1. CaYPd4Ge2 [P-6m2, hexagonal]: DFT (r2SCAN) incompressibility 93 GPa
2. Tb4Rh7Sb6 [Im-3m], 121Sb Mössbauer spectrum: DFT (r2SCAN) isomeric shift of Sb referred to InSb 1.58 mm/s, antimony nuclear quadrupole coupling e²Qq -4.32 mm/s, main component Vzz of the EFG tensor at Sb 9.86 ×10²¹ V/m², Sb quadrupolar asymmetry parameter ηQ 0.00
3. ScMg2Zn9 [R-3m, rhombohedral]: DFT (r2SCAN) λ_dip (reflectance) 690 nm, R at the reflectance dip 61 %
4. Er2Au [Pnma, orthorhombic]: DFT (r2SCAN) (remark: metallic, and in good metals electrons carry most of the heat) Pugh ratio (K/G) 2.66, longitudinal speed of sound 3.05 km/s, S-wave velocity VS 1.53 km/s, mean acoustic wave velocity 1.71 km/s, Debye characteristic temperature 174 K, minimum lattice thermal conductivity 0.40 W/m-K
5. TlHg2Cl4 [P1, triclinic]: r²SCAN+rVV10 electron occupation of the 6s subshell per thallium atom 1.9, centroid of the occupied Tl 6s PDOS (E_VBM = 0) -3.28 eV, electron occupation of the 6p subshell per thallium atom 0.8, electron occupation of the 5d subshell per mercury atom 9.9, centroid of the occupied Hg 5d PDOS (E_VBM = 0) -5.70 eV, electron occupation of the 3p subshell per chlorine atom 5.6
6. Y3Rh2AuZn3 [P-62m, hexagonal]: DFT (r2SCAN) spectral reflectance R(λ) at 450 nm 54 %, spectral reflectance R(λ) at 550 nm 52 %, spectral reflectance R(λ) at 633 nm 56 %, spectral reflectance R(λ) at 650 nm 56 %
7. C4H3ClO4 [P2_1/c, monoclinic]: r²SCAN+rVV10 electron effective mass m* 8.80 m0
8. KErSnBr6 [P312, trigonal]: r²SCAN+rVV10 hole effective mass in the ab plane 5.0 m0, mh* (∥ c) 3.2 m0
9. Rb3LaP2S8 [P2_1, monoclinic]: r²SCAN+rVV10 main component Vzz of the EFG tensor at La -8.70 ×10²¹ V/m², La quadrupolar asymmetry parameter ηQ 0.78, unsigned quadrupole coupling constant (QCC) of La 43.3 MHz, highest ν_NQR(La) 8.68 MHz
10. LaPd9Zn3 [C2/m, monoclinic]: DFT (r2SCAN) volume-normalized absorption cross section of a small nanosphere in water (400–700 nm) 16 μm²/μm³, volume-normalized absorption cross section of a small nanosphere in water (700–1350 nm) 5.6 μm²/μm³
11. VRu2Ir [P1, triclinic]: DFT (r2SCAN) spectral reflectance R(λ) at 450 nm 69 %, spectral reflectance R(λ) at 550 nm 67 %, spectral reflectance R(λ) at 633 nm 65 %, spectral reflectance R(λ) at 650 nm 65 %
12. Rb2CdZn2S4 [C2/m, monoclinic]: r²SCAN+rVV10 shifted to the HSE06 gap long-wavelength refractive index 2.17, optical dielectric constant 4.69, RI at 589 nm 2.25, double refraction at long wavelengths 0.070, refractive-index anisotropy at 589 nm 0.084, Vd 18
13. C18H10FeN6Ni [Pnnm, orthorhombic]: r²SCAN+rVV10 mh* (∥ c) 2.1 m0, hole mass along the a-axis 2.5 m0
14. C6H12O2N2 [P-1, triclinic]: r²SCAN+rVV10 electron occupation of the 2p subshell per carbon atom 2.7, centroid of the occupied C 2p PDOS (E_VBM = 0) -4.36 eV, electron occupation of the 1s subshell per hydrogen atom 0.7, centroid of the occupied H 1s PDOS (E_VBM = 0) -5.10 eV, electron occupation of the 2p subshell per oxygen atom 4.7, centroid of the occupied O 2p PDOS (E_VBM = 0) -2.46 eV
15. La4Cu3MoO12 [P21/m]: DFT (r2SCAN) electron effective mass m* 5.40 m0
16. Ti4Co2Ga5 [P2/m]: DFT (r2SCAN) main component Vzz of the EFG tensor at Co 6.77 ×10²¹ V/m², Co quadrupolar asymmetry parameter ηQ 0.36, unsigned quadrupole coupling constant (QCC) of Co 68.8 MHz, highest ν_NQR(Co) 14.5 MHz